Calculated properties

Task: estimate the PBE0@PBE result for the (110) surface of MgZnO2 in P4/mmm (4.3 Å film) (remark: doubtful: the step to a band edge, which was taken from another method's bands, may not hold here).
Answer: ionization potential 6.41 eV

Task: estimate the rev-vdW-DF2 result for a free-standing 2D crystal of ZrSSe in P-3m1 (1-layer-thick film).
Answer: electron affinity 5.31 eV

Task: estimate the PET-OMat-S (machine-learned potential) result for Co₂AlFe in P4/mmm.
Answer: energy of mixing from CoFe and CoAl in the Pm-3m structure 7.434 meV/atom

Q: What does PBEsol give for the (100) surface plane of ordered ZnSe₀.₂Te₀.₈ in Imm2 (8.5 Å slab)?
A: The mean distance to the nearest neighbour is 2.513 Å, the distance between the film's outermost nuclei is 6.887 Å and the shortest distance between two atoms is 2.386 Å.

Q: What does optB88-vdW give for the (110) surface of GeSiO4 in C2221 (5.1 Å film)?
A: The ionization potential is 8.64 eV.

As measured, InGaZnO4 (R-3m) has a band gap of 3.5 eV (single crystal).
Q: What does PBE+D3 give for InGaZnO₄ in Imma?
A: The theoretical widest gap near the Fermi level is 1.781 eV and the theoretical gap between filled and empty levels is 1.781 eV.

Task: estimate the PBEsol result for LaSe in Immm.
Answer: lattice constant a 4.247 Å, lattice constant b 4.264 Å, lattice constant c 6.021 Å, density 6.636 g/cm³, mean distance to the nearest neighbour 3.009 Å and mean distance from La to its 6 nearest neighbours 3.010 Å

Q: What does LDA give for a neutral Ta-on-W antisite in TaWS4 in P-6m2 (24-atom cell) (remark: doubtful)?
A: The density of states within about 0.4 eV of the Fermi level is 0.445 states/eV per atom.

Q: What does PW91 give for the (010) surface plane of TaWSi₄ in Cmmm (15.9 Å slab)?
A: The density of states within about 0.2 eV of the Fermi level is 0.341 states/eV per atom.

Q: What does r2SCAN give for Si₃CO₈ in C2?
A: The theoretical band gap is 6.75 eV.

In the lab, LiInSe2 (Pna21) shows a band gap of 2.86 eV (orthorhombic, direct).
Task: estimate the PBEsol result for LiInSe₂ in Pna2₁.
Answer: theoretical smallest direct gap 1.653 eV

Q: What does LDA give for substitutional indium on the magnesium site (InMg) in ordered Mg₀.₅Cd₀.₅Sc₂Al in R-3m (substituted fraction x = 1/4)?
A: The density of states within about 0.4 eV of the Fermi level is 0.683 states/eV per atom.